First-principles data

| crystal | symmetry | system | method | Sn-O bond length (most elongated bond of this type) under a shear strain of 35.9% [Å] |
|---|---|---|---|---|
| SnO2 (tin(IV) oxide) | P4_2/mnm | rutile-type structure, in shear on (001) along [010], other stresses relaxed | r2SCAN | 2.203 |